We ran DFT (r2SCAN) on Cu at the Zn position in Zn2Hg3Te5 (F222) (1 in 6) and found that its calculated widest DOS gap near the Fermi level E_F is 0.202 eV and its calculated highest occupied to lowest unoccupied eigenvalue gap is 0.000 eV. We ran hybrid DFT (HSE06) on platinum disulfide (PtS2) (Fd-3m) and found that its calculated widest DOS gap near the Fermi level E_F is 2.149 eV and its calculated highest occupied to lowest unoccupied eigenvalue gap is 2.149 eV. Experimentally, PtS2 (P-3m1) has a band gap of 0.95 eV (layer-type structure).